CaVO3 (R-3c); r2SCAN meta-GGA; first-neighbor distance r(V–O) 1.91 Å; first-neighbor distance r(Ca–O) 2.36 Å
Ba2Nb2O7 (Cmc21), (100) surface, ending in Ba2Nb2O7 over Ba2Nb2O7, from the bulk band edges; HSE06 hybrid DFT; electron affinity 1.93 eV
SrZr(PO4)2 (P-1), oxygen monovacancy, site multiplicity 2, Wyckoff letter i, coordinates 0.31, 0.9, 0.58; r2SCAN with HSE06 band edges (remark: further charges may be stable); (0/2+) transition level above the valence band 3.07 eV; (0/2+) transition level below the conduction band 3.03 eV
2H-WSe2, chlorine–vacancy complex (Cl_{Se}–V_{Se}); HSE06 hybrid DFT; (0/+) donor level above the valence band 0.61 eV; donor ionization energy (0/+) 0.83 eV; acceptor ionization energy (−/0) 1.21 eV; (−/0) acceptor level below the conduction band 0.24 eV
BeAl2SiN4 (I-42m), silicon-site boron; HSE06 hybrid DFT; (0/2+) transition level above the valence band 0.89 eV; (0/2+) transition level below the conduction band 3.80 eV; acceptor ionization energy (−/0) 1.56 eV; (−/0) acceptor level below the conduction band 3.13 eV
Zn8Se7S (F-43m), (110) surface, ending in Zn4Se4 over Zn4Se3S, from the bulk band edges; r2SCAN meta-GGA; valence band maximum below the vacuum level 5.99 eV
C7H7CaNO6 (C2/c); HSE06 hybrid DFT; calculated monolayer bandgap Eg 5.23 eV
columbite-type NiV2O6, (110) facet, terminated by VO over O; r2SCAN+U; local magnetic moment of the topmost Ni atoms 1.64 μB
BaMg2Bi2 (P-3m1), (0001) facet, terminated by Mg over Bi, from the bulk band edges; r2SCAN+rVV10; electron affinity 2.94 eV
La3ZnGaSe7 (P63), gallium-site magnesium, optimal growth conditions for forming the defect; r2SCAN+rVV10 with HSE06 band edges (remark: further charges may be stable); formation energy in the +1 charge state with the Fermi level at the valence band maximum 2.18 eV; formation energy in the 0 charge state with the Fermi level at the valence band maximum 1.73 eV; formation energy in the -1 charge state with the Fermi level at the valence band maximum 1.93 eV
Ag2SiS3 (P21/c), (010) surface, ending in Ag over S, half a plane of S, S, Si and Ag; r2SCAN meta-GGA; out-of-plane displacement of outer silver atoms (positive away from the slab centre) -0.70 Å
ordered Ge0.25Si0.75O2 (P3221); r2SCAN meta-GGA; volume 12.8 Å^3/atom
AsSF (P21/m), F on S's site; r2SCAN+rVV10 with HSE06 band edges; number of unpaired electrons in the +1 charge state 0.00; number of unpaired electrons in the 0 charge state 1; number of unpaired electrons in the -1 charge state 0.00
FeAlF6 (R-3), (01-12) surface, ending in F over 2 F, from the bulk band edges; HSE06 hybrid DFT; electron affinity 7.12 eV
LaIr3Si7 (R-3c), (11-23) facet, terminated by Si over Si and 2 Si; r2SCAN meta-GGA; work function Φ 4.47 eV
alpha-Mg3N2, nitrogen monovacancy, Wyckoff 8a (0, 0, 0), at the chemical potential limit that most favors the defect; r2SCAN with HSE06 band edges; defect formation energy E^f for a mid-gap Fermi level 0.27 eV